- Al(CH₃)₂Cl adsorbed on the Al-terminated RuAl(100) surface precovered with 14.9 Al atoms/nm², 1.07 nm² of surface per periodic cell: rev-vdW-DF2 (remark: the layer is metastable) shortest aluminum-aluminum bond from adsorbate to surface 2.64 angstrom, d(Cl_ads–Al_surf), shortest 2.27 angstrom, adsorbate Al–C bond length 1.97 angstrom, adsorbate Al–Cl bond length 2.43 angstrom
- Al(iPr-amd) adsorbed on Al-terminated Ni2Al3(10-11), iPr-amd: N,N'-diisopropylacetamidinate: rev-vdW-DF2 shortest aluminum-aluminum bond from adsorbate to surface 2.50 angstrom, d(C_ads–Al_surf), shortest 2.08 angstrom, d(N_ads–Al_surf), shortest 2.03 angstrom, adsorbate Al–C bond length 2.51 angstrom, maximum C–C bond distance in the adsorbate 1.54 angstrom, adsorbate Al–N bond length 1.99 angstrom
- Al(N(CH3)2) adsorbed on Al/Co-terminated CoAl(110) precovered with 14.3 Al per nm², 0.91 nm² of surface per periodic cell: rev-vdW-DF2 shortest aluminum-aluminum bond from adsorbate to surface 2.64 angstrom, d(N_ads–Al_surf), shortest 2.04 angstrom, adsorbate Al–N bond length 2.01 angstrom, adsorbate C–N bond length 1.48 angstrom
- AlCl adsorbed on Al/Cu-terminated η2-CuAl (001) (b < c < a axis convention): rev-vdW-DF2 shortest aluminum-aluminum bond from adsorbate to surface 2.56 angstrom, d(Al_ads–Cu_surf), shortest 2.81 angstrom, d(Cl_ads–Al_surf), shortest 2.38 angstrom, adsorbate Al–Cl bond length 2.36 angstrom
- AlH(CH₃)₂ on the N(CH₃)₂-modified Al₃Ti(110) slab (aluminum termination, initial N(CH₃)₂ surface density 3.6 per nm²), 1.4 nm² of surface per periodic cell: rev-vdW-DF2 (remark: the layer rearranges into a higher form than its reference, and a lower one may exist; an adsorbed state may be short-lived; it may split as it lands) shortest aluminum-aluminum bond from adsorbate to surface 3.02 angstrom, d(Al_ads–Ti_surf), shortest 3.25 angstrom, d(H_ads–Ti_surf), shortest 1.86 angstrom, d(H_ads–Al_surf), shortest 2.02 angstrom, adsorbate Al–C bond length 1.99 angstrom, adsorbate Al–H bond length 1.79 angstrom